Task: estimate the transition-state theory on optB88-vdW//r²SCAN+rVV10 result for the reaction [CH3O3S]* + HfCp(NMe2)3 → NMe2* + [CH3O3S]Hf(C5H5)(NMe2)2 (HfCp(NMe2)3 = (cyclopentadienyl)tris(dimethylamido)hafnium) at a full inhibitor layer of methanesulfonic acid (bound by MeSO3H + OH* → CH3SO3* + H2O; 3.4 per nm²) on amorphous SiO2 with 4.1 OH per nm² (1.45 nm² cell, gas at 10 Pa) (remark: not checked against measurements; one patch of a glass that a learned potential made; the slab has a lower form; with estimated vibrations).
Answer: lg(k_des/s⁻¹) for gaseous product desorption, T = 250 °C 11.1